Calculated properties

Sn3In8Zn4MoSb16 (P-4m2, #115), (101) slab
functional: r²SCAN+rVV10
surface energy: 0.66 J/m²